Computed values

With HSE06, we obtain for Au on Si's site in zinc-blende GeSi (space group F-43m) (ordered model, charge -1) (remark: rough, as its electronic state depends on the k-points; the force constants are rough) a stretching force constant between Au and Ge (the 4 nearest Ge) of 6.7 eV/Å².